Formula & Space group & Case & Method & Remark & Result \\
\hline
tetragonal Zr$_{4}$AuGe & P4/mcc & Si$_{Ge}$ defect, 1 in 4 & DFT (r2SCAN) & - & substitutional energy -0.04 eV \\
hexagonal Co$_{2}$Al$_{5}$ & P6$_{3}$/mmc & Ge$_{Al}$ defect (next to 10 Al and 3 Co), 1 in 20 & PET-OMat-S (machine-learned potential) & - & substitutional energy 0.72 eV \\
Cs2MgBr4 & I4/mmm & (100) surface, 5.4 Å film & DFT (PBEsol) & - & surface energy γ 0.13 J m⁻² \\
ScTiNi & Pnma & Ta substituting for Sc, 1 in 8 & vdW-DF-cx & - & DOS within ~0.4 eV of E$_{F}$ 0.857 states/eV per atom \\
monoclinic Zr$_{4}$BTe$_{4}$ & C2/m & - & DFT (PBEsol) & - & lowest optical phonon frequency at Γ (imaginary shown as negative) 67.22 cm^-1 \\
HfZrW2Ag2 & Imma & - & hybrid DFT (HSE06) & - & DOS within ~0.4 eV of E$_{F}$ 0.383 states/eV per atom \\
tetragonal MgTiZn & P4/nmm & Ca$_{Mg}$ defect, 1 in 8 & hybrid DFT (HSE06) & - & DOS within ~0.4 eV of E$_{F}$ 0.524 states/eV per atom \\
tetragonal WCr(001) slab & P4/nmm & 6.0 Å film & hybrid DFT (HSE06) & - & calculated band gap 0.00 eV \\
trigonal Sc$_{2}$Se & P$\bar{3}$m1 & I$_{Se}$ defect, 1 in 9 & DFT (r2SCAN) & - & DOS within ~0.4 eV of E$_{F}$ 1.078 states/eV per atom \\
WNi2Si3 & Pmc21 & - & BLYP & - & DOS within ~0.4 eV of E$_{F}$ 0.293 states/eV per atom \\
cubic Ni$_{3}$AuC & Pm$\bar{3}$m & neutral Ni$_{C}$ defect, 35-atom cell, from the pure elements & DFT (PBEsol) & - & formation enthalpy 2.15 eV \\
tetragonal Al$_{2}$AsBi(110) slab & I$\bar{4}$2d & 8.5 Å film & HSE12+SOC & - & calculated band gap 1.26 eV \\
triclinic Al$_{12}$GeP$_{7}$As$_{2}$Sb$_{2}$ & P1 & middle pair & DFT (PBEsol) & doubtful: the reference from which the result counts may be unsound & binding energy E$_{b}$ of the defect pair (negative for attraction) 0.105 eV \\
monoclinic NaLiZnO$_{2}$(100) slab & C2/m & 10.5 Å film & hybrid DFT (HSE06) & - & valence band maximum below the vacuum level 4.99 eV \\
orthorhombic Mg$_{2}$Zn$_{6}$SeS$_{3}$Te$_{4}$ & Fmm2 & - & hybrid DFT (HSE06) & - & formation energy referenced to the Pmm2 phases of MgZn$_{3}$Se$_{2}$Te$_{2}$ and MgZn$_{3}$S$_{2}$Te$_{2}$ 4.928 meV atom⁻¹ \\
Ba3Mg2As4 & C2/m & (010) surface, 6.8 Å film & DFT (r2SCAN) & - & valence band maximum below the vacuum level 2.99 eV \\
Nb6IrNi & Pm-3 & - & DFT (PBEsol) & - & DOS within ~0.4 eV of E$_{F}$ 0.878 states/eV per atom \\
orthorhombic TiIn & Pmma & - & hybrid DFT (HSE06) & doubtful & mean Fermi speed 3.359 10⁵ m/s \\
C1b MnRhSb & - & - & DFT-LDA & - & DOS within ~0.4 eV of E$_{F}$ 0.606 states/eV per atom; spin polarization near the Fermi level 33.65 %; maximum atom-resolved spin moment 3.151 Bohr magnetons; magnetocrystalline anisotropy energy (positive for an easy axis) 0.000 meV atom⁻¹; magnetocrystalline anisotropy energy per unit volume (positive values favor an easy axis) 0.000 MJ/m³; element-resolved orbital moment for the most magnetic element 0.045 Bohr magnetons \\
tetragonal Tl$_{6}$SI$_{4}$ & P4/mnc & neutral V$_{Tl}$ defect (site 1 of 2), 44-atom cell, from the pure elements & PET-OMat-S (machine-learned potential) & - & formation enthalpy 0.96 eV \\
orthorhombic La$_{4}$RuCu$_{3}$ & Pmm2 & - & PET-OMAD-S (machine-learned potential) & doubtful: it relaxed to a cell whose proportions differ from the given one's by over 8% & volume per atom 23.3 Å^3/atom \\
tetragonal SrAu$_{4}$As$_{2}$ & P4$_{2}$/mnm & neutral Au$_{As}$ defect, 28-atom cell, from the pure elements & GAM & doubtful: it includes the strain energy of another functional's geometry & formation enthalpy 0.03 eV \\
rhombohedral W$_{7}$Ni$_{6}$(10$\bar{1}$1) slab & R$\bar{3}$m & 12.2 Å film & vdW-DF3-opt1 & - & DOS within ~0.2 eV of E$_{F}$ 1.009 states/eV per atom \\
tetragonal CrAl$_{8}$ & I4/mmm & neutral Cr$_{Al}$ defect (next to 11 Al and 1 Cr), 27-atom cell & hybrid DFT (HSE06) & doubtful & total magnetic moment per cell 13.97 Bohr magnetons \\